the aqueous conversion of [Mn(OH)2(H2O)3] (distorted trigonal bipyramidal, sextet) to [Mn(OH)2(H2O)2] (tetrahedral, sextet), balanced by liquid water by PBE0-D3(BJ)/SMD//B3LYP-D4 with no outer waters (remark: not checked against measurements) -> change in standard Gibbs free energy at 25 °C -1.3 kJ mol⁻¹
aqueous conversion of [Ge(HPO4)(OH)3]⁻ (tetrahedral, singlet, ligand bound by 1 phosphoryl O, protonated at phosphoryl O) to [Ge(H2PO4)(OH)4]⁻ (trigonal bipyramidal, singlet, ligand bound by 1 phosphoryl O, protonated at phosphoryl O ×2), balanced by liquid water; ligand, in any protonation state: phosphate by ωB97M-V/SMD//B3LYP-D4 with 12 explicit outer waters and a learned potential's vibrations (remark: not checked against measurements; unsure by about 10 kJ/mol) -> change in standard Gibbs free energy at 25 °C 16.0 kJ mol⁻¹
the aqueous conversion of [Hf(C2O4)2(H2O)4] (square antiprismatic, singlet, ligand bound by 4 carboxyl O) to [Hf(C2O4)2(H2O)3] (capped trigonal prismatic, singlet, ligand bound by 4 carboxyl O), balanced by liquid water; ligand, in any protonation state: oxalate by PBE0-D3(BJ)/SMD//B3LYP-D4 with no outer waters (remark: not checked against measurements) -> change in standard Gibbs free energy at 25 °C 0.2 kJ mol⁻¹
aqueous conversion of [Fe(OH)2(H2O)3] (distorted trigonal bipyramidal, quintet) to [Fe(OH)2(H2O)2] (tetrahedral, quintet), balanced by liquid water by LC-ωPBE-D3(BJ)/SMD//B3LYP-D4 with no outer waters (remark: not checked against measurements) -> change in standard Gibbs free energy at 25 °C -9.0 kJ mol⁻¹
aqueous conversion of [Sc(HO2)3(H2O)3] (dodecahedral, singlet, ligand bound by 3 O and 2 OH, protonated at O and coordinated O ×2) to [Sc(HO2)3(H2O)] (pentagonal bipyramidal, singlet, ligand bound by 3 O and 3 OH, protonated at coordinated O ×3), balanced by liquid water; ligand, in any protonation state: peroxide by ωB97M-V/SMD//B3LYP-D4 with 12 explicit outer waters and a learned potential's vibrations (remark: not checked against measurements; unsure by about 10 kJ/mol) -> change in standard Gibbs free energy at 25 °C 3.0 kJ mol⁻¹
aqueous conversion of [Bi(CH3N5)(OH)(H2O)5]²⁺ (distorted pentagonal bipyramidal, singlet, ligand bound by 1 ring N, protonated at ring N) to [Bi(CH3N5)(OH)(H2O)4]²⁺ (pentagonal pyramidal, singlet, ligand bound by 1 ring N, protonated at ring N), balanced by liquid water; ligand, in any protonation state: 5-aminotetrazolate by r2SCAN-D4/SMD//B3LYP-D4 with no outer waters (remark: not checked against measurements) -> change in standard Gibbs free energy at 25 °C -0.4 kJ mol⁻¹
aqueous conversion of [MoF(OH)3(H2O)2] (distorted octahedral, triplet) to [MoOF(OH)(H2O)2] (square pyramidal, singlet), balanced by liquid water by r2SCAN-D4/SMD//B3LYP-D4 with no outer waters (remark: not checked against measurements) -> change in standard Gibbs free energy at 25 °C 53.4 kJ mol⁻¹
the aqueous conversion of [Mg(C6H4O2)(H2O)4] (octahedral, singlet, ligand bound by 2 phenolic O) to [Mg(C6H5O2)(OH)(H2O)3] (octahedral, singlet, ligand bound by 1 phenolic O and 1 phenolic OH, protonated at coordinated phenolic O), balanced by liquid water; ligand, in any protonation state: catecholate by LC-ωPBE-D3(BJ)/SMD//B3LYP-D4 with no outer waters (remark: not checked against measurements) -> change in standard Gibbs free energy at 25 °C 21.9 kJ mol⁻¹
aqueous conversion of [MoO2(H2PO4)2(OH)(H2O)]⁻ (distorted octahedral, singlet, ligand bound by 2 phosphoryl O, protonated at phosphoryl O ×4) to [MoO2(HPO4)(H3PO4)(OH)]⁻ (octahedral, singlet, ligand bound by 3 phosphoryl O, protonated at phosphoryl O ×4), balanced by liquid water; ligand, in any protonation state: phosphate by PBE0-D3(BJ)/SMD//B3LYP-D4 with no outer waters (remark: not checked against measurements) -> change in standard Gibbs free energy at 25 °C -0.9 kJ mol⁻¹
the aqueous conversion of [Fe(C2HO4)(H2O)5]²⁺ (octahedral, sextet, ligand bound by 1 carboxyl O, protonated at carboxyl O) to [Fe(C2HO4)(H2O)4]²⁺ (octahedral, sextet, ligand bound by 2 carboxyl O, protonated at carboxyl O), balanced by liquid water; ligand, in any protonation state: oxalate by r2SCAN-D4/SMD//B3LYP-D4 with no outer waters (remark: not checked against measurements) -> change in standard Gibbs free energy at 25 °C -4.5 kJ mol⁻¹
the aqueous conversion of [Cu(C3H5O3)(H2O)4]⁺ (octahedral, doublet, ligand bound by 1 alcohol OH and 1 carboxyl O, protonated at coordinated alcohol O) to [Cu(C3H5O3)(H2O)2]⁺ (square planar, doublet, ligand bound by 1 alcohol OH and 1 carboxyl O, protonated at coordinated alcohol O), balanced by liquid water; ligand, in any protonation state: L-lactate by LC-ωPBE-D3(BJ)/SMD//B3LYP-D4 with no outer waters (remark: not checked against measurements) -> change in standard Gibbs free energy at 25 °C -1.6 kJ mol⁻¹
the aqueous conversion of [CoF4(OH)(H2O)]²⁻ (octahedral, singlet) to [CoF4(OH)]²⁻ (trigonal bipyramidal, quintet), balanced by liquid water by ωB97M-V/SMD//B3LYP-D4 with 12 explicit outer waters and a learned potential's vibrations (remark: not checked against measurements; unsure by about 10 kJ/mol) -> change in standard Gibbs free energy at 25 °C 1.0 kJ mol⁻¹
aqueous conversion of [CdF3(H2O)3]⁻ (octahedral, singlet) to [CdF3(H2O)4]⁻ (capped trigonal prismatic, singlet), balanced by liquid water by ωB97M-V/SMD//B3LYP-D4 with 12 explicit outer waters and a learned potential's vibrations (remark: not checked against measurements; unsure by about 10 kJ/mol) -> change in standard Gibbs free energy at 25 °C 45.0 kJ mol⁻¹
aqueous conversion of [NiCl3(OH)(H2O)2]²⁻ (octahedral, triplet) to [NiCl3(OH)(H2O)]²⁻ (trigonal bipyramidal, triplet), balanced by liquid water by ωB97M-V/SMD//B3LYP-D4 with 12 explicit outer waters and a learned potential's vibrations (remark: not checked against measurements; unsure by about 10 kJ/mol; a species may have a lower form) -> change in standard Gibbs free energy at 25 °C 10.0 kJ mol⁻¹
aqueous conversion of [GaF3(OH)(H2O)2]⁻ (octahedral, singlet) to [GaF3(OH)]⁻ (tetrahedral, singlet), balanced by liquid water by ωB97M-V/SMD//B3LYP-D4 with 12 explicit outer waters and a learned potential's vibrations (remark: not checked against measurements; unsure by about 10 kJ/mol) -> change in standard Gibbs free energy at 25 °C 36.0 kJ mol⁻¹
aqueous conversion of [Ga(C4H4O6)(H2O)4]⁺ (octahedral, singlet, ligand bound by 1 alcohol O and 1 carboxyl O, protonated at alcohol O and carboxyl O) to [Ga(C4H4O6)(H2O)3]⁺ (octahedral, singlet, ligand bound by 1 alcohol OH and 2 carboxyl O, protonated at alcohol O and coordinated alcohol O), balanced by liquid water; ligand, in any protonation state: L-tartrate by ωB97M-V/SMD//B3LYP-D4 with no outer waters (remark: not checked against measurements) -> change in standard Gibbs free energy at 25 °C 3.3 kJ mol⁻¹